DFT results

| crystal | space group | case | observed | functional | remark | result |
|---|---|---|---|---|---|---|
| Na2CdSiS4 | I-42m | - | - | DFT-PBEsol | - | formation energy from the elements -0.9 eV per atom |
| monoclinic Zr$_{3}$Sc$_{5}$Fe$_{2}$Co$_{6}$ | C2 | - | - | MACE-MPA-0 (machine-learned potential) | - | G$_{H}$ 53.96 GPa; Young's modulus (Voigt–Reuss–Hill average) 141.2 GPa; Γ-point frequency of the computational cell's topmost phonon branch 236.8 cm-1; mixing enthalpy with respect to I4/mmm Sc$_{4}$FeCo$_{3}$ and I4/mmm Zr$_{4}$FeCo$_{3}$ -30.19 meV atom⁻¹; Voigt-Reuss-Hill Poisson ratio ν$_{VRH}$ 0.309; polycrystalline longitudinal elastic wave velocity v$_{l}$ 5.514 km/s |
| TaW4Mo | P21/m | Zr substituting for Ta, 1 in 4 | - | DFT-PBEsol | - | ΔE$_{sub}$ 0.5 eV |
| tetragonal CoNiCu$_{3}$Al$_{5}$ (110) | P4mm | 4.1 Å slab | - | r2SCAN+rVV10 | - | electronic DOS in a window of about ±0.2 eV centered on the Fermi energy 0.396 states/eV per atom; largest local magnetic moment (spin contribution) 1.343 μB |
| L12 NbCo$_{3}$ | Pm$\bar{3}$m | - | - | DFT-PBEsol | - | mean atomic volume 12 Å³ per atom |
| orthorhombic Nb$_{5}$Sn | Cmmm | - | - | DFT (r2SCAN) | - | electronic DOS in a window of about ±0.2 eV centered on the Fermi energy 0.799 states/eV per atom |
| tetragonal BeGeAs$_{2}$ | I$\bar{4}$2d | - | - | DFT-PBEsol | - | bulk modulus 76 GPa |
| Pd4In3Al | P4/mmm | (110) surface, 11.1 Å film | - | DFT-PBEsol | - | workfunction 4.6 eV |
| Zr2VAl3 | R-3m | Si substituting for Al, 1 in 12 | - | hybrid DFT (HSE06) | - | ΔE$_{sub}$ -0.5 eV |
| monoclinic Y$_{6}$Bi$_{5}$Te | C2/m | - | - | SevenNet-0 (machine-learned potential) | - | bulk modulus 55 GPa |
| tetragonal MoFe$_{2}$Pt$_{3}$ (110) | P4/mmm | 3.8 Å slab | - | hybrid DFT (HSE06) | - | workfunction 4.9 eV |
| body-centered cubic V | - | substitutional Co (Co$_{\mathrm{V}}$), 12.5% Co-doped | - | DFT (r2SCAN) | - | electronic DOS in a window of about ±0.4 eV centered on the Fermi energy 1.249 states/eV per atom |
| spinel Ni$_{2}$GeO$_{4}$ | - | Nb atom occupying a Ge lattice site (NbGe), substituted fraction x = 1/4 | - | PBEsol+U | - | total spin magnetic moment of the cell 15.05 μB; largest local magnetic moment (spin contribution) 1.776 μB |
| rhombohedral SrRu$_{2}$IrGa$_{4}$ | R$\bar{3}$m | neutral vacant Ir site (VIr), 32-atom host supercell | - | rev-vdW-DF2 | - | electronic DOS in a window of about ±0.4 eV centered on the Fermi energy 0.541 states/eV per atom |
| AgTlO2 | R-3m | - | - | DFT (r2SCAN) | - | electronic DOS in a window of about ±0.4 eV centered on the Fermi energy 0.248 states/eV per atom |
| alpha-K$_{2}$Bi$_{8}$Se$_{13}$ | - | I atom occupying a Se lattice site (ISe) (site 4 of 7), substituted fraction x = 1/26 | undoped K2Bi8Se13 (phase not stated): band gap 0.76 eV | DFT (r2SCAN) | - | calculated maximum gap around the Fermi energy 1.062 eV; calculated energy separation between the highest filled and lowest empty states 0.000 eV |
| cubic Zr$_{2}$MoRh | Fm$\bar{3}$m | - | - | DFT (r2SCAN) | - | formation energy from the elements -0.5 eV per atom |
| In6AlGaAs6P2 | I4/mmm | - | - | DFT-PBEsol | - | formation energy from the elements -0.1 eV per atom |
| (110) tetragonal lithium aluminum selenide surface | I-42d, no. 122 | film 6.2 angstroms in thickness | - | HSEsol | doubtful: it includes the strain energy of another functional's geometry | specific surface energy 0.6 J/m2 |
| rhombohedral Sc$_{7}$CoCl$_{12}$ | R$\bar{3}$ | Ca atom occupying a Sc lattice site (CaSc) (next to 5 Cl and 1 Co), substituted fraction x = 1/14 | - | DFT (r2SCAN) | - | ΔE$_{sub}$ -0.1 eV |
| rhombohedral CsInF$_{3}$ | R$\bar{3}$ | neutral vacant In site (VIn) (site 1 of 2), 30-atom host supercell | - | hybrid DFT (HSE06) | - | calculated maximum gap around the Fermi energy 2.345 eV; calculated energy separation between the highest filled and lowest empty states 0.000 eV |
| orthorhombic NiPd$_{7}$Cu$_{2}$ | Amm2 | - | - | DFT-PBEsol | - | net magnetization 0.2 μB/atom |
| monoclinic La$_{6}$P$_{5}$S (010) | C2/m | 6.3 Å slab | - | HSE03 | doubtful: it includes the strain energy of another functional's geometry | specific surface energy 1.5 J/m2 |
| CaAl2B2O7 | R32 | Ge substituting for Al, 1 in 8 | - | r2SCAN+rVV10 | doubtful: it includes the strain energy of another functional's geometry | ΔE$_{sub}$ 6.5 eV |